## spinel Mg<sub>2</sub>VO<sub>4</sub>, ferromagnetic (001) sheets with alternating magnetization
LAK results
remark: doubtful: the average over energy may be far from the value at the Fermi level itself, and can even change the other way
density of states within about 0.4 eV of the Fermi level: 0.383 states/eV per atom